Computed values

According to rigid-ion Morse (force field), low quartz (SiO2) has an energy relative to the C2221 phase of -63.17 meV/atom.